DFT results

1. Tm$_4$Ni$_{13}$C$_4$ (Cmmm): DFT-r2SCAN Tm 5d contribution to N(E$_F$) in states per eV per Tm atom 0.24, Ni 3d contribution to N(E$_F$) in states per eV per Ni atom 0.51, C 2p contribution to N(E$_F$) in states per eV per C atom 0.23